Calculations on the aqueous cleavage of the Si-Si bond of SiF3-SiH2BH3⁻ (a cluster model of boron-doped silicon) by HF (3 further explicit waters, etchant at 1 mol/L) with LC-ωPBE-D3(BJ)/SMD//B3LYP-D4 (remark: this method missed its lab check) yield a Gibbs free energy of the reactant complex relative to the separated reactants at 25 °C of 29.1 kJ/mol and a ΔG(separated reactants → product complex) at 25 °C of -84.4 kJ/mol.
Calculations on Ag on Al's site in V2AlC in P63/mmc with RPBE on r2SCAN geometries (remark: not checked against measurements) yield a solution energy of Ag relative to bulk Ag and bulk Al of 1.22 eV.